| Formula | Space group | Theory | Result |
|---|---|---|---|
| monoclinic In4Mg2La3 | C2/m, monoclinic | r²SCAN | mean Bader charge (La) 1.27 e; mean Bader charge (Mg) 1.22 e; mean Bader charge (In) -1.56 e |
| cubic U3HgTl4O12 | Im-3m, cubic | r²SCAN | energy above hull 14 meV/atom; cohesive energy 5.25 eV/atom; density 9.78 g/cm³; formation energy with spin-orbit coupling -2.282 eV/atom |
| monoclinic C6H6N2O2S | P21/c, monoclinic | r2SCAN+rVV10 | electron density of states mass 14 m_e; effective density of conduction states at 300 K 1.4e+21 per cm³; distance to the next conduction band 0.00 eV; hole mass 3.6 m_e; hole density of states mass 6.4 m_e; effective density of valence states at 300 K 4e+20 per cm³ |
| monoclinic Ga2Au8Ge | C2/m, monoclinic | r²SCAN | unscreened plasma energy of free electrons 5.49 eV; least unscreened plasma energy over polarisations 4.88 eV; lowest plasmon 11.28 eV; plasmonic quality −ε1/ε2 at 633 nm 0.99; sunlight absorbed by an opaque piece 24 %; daylight through a 10 nm film 22 % |
| tetragonal ScLaB12 | P4/mmm, tetragonal | r²SCAN | colour CIELAB (L*) 56; colour CIELAB (a*) -9; colour CIELAB (b*) -14; colour CIELAB (C*) 17 |
| rhombohedral Cs2TiI6O18 | R-3, rhombohedral | r²SCAN | electron mass (in the ab plane) 6.4 m_e; electron mass (along c) 9.8 m_e |
| orthorhombic AgTlS3 | Pnma, orthorhombic | r2SCAN+rVV10 | field gradient Vzz (Tl) 3.08 ×10²¹ V/m²; field gradient's asymmetry (Tl) 0.94; field gradient Vzz (Ag) -20.2 ×10²¹ V/m²; field gradient's asymmetry (Ag) 0.52 |
| rhombohedral YCmO4 | R-3m, rhombohedral | r²SCAN | resistivity times mean free path along worst axis 43.7 ×10⁻¹⁶ Ω m²; spin polarisation of current 100 % |